First-principles data

hafnium diffusion along the Σ5 (210)[001] symmetric tilt grain boundary in fcc iridium
functional: PBEsol
remark: the same calculation in r2SCAN missed its lab check; may depend on the cell's width
hafnium interstitial or interstitialcy migration barrier in the [1-20] direction: 3.10 eV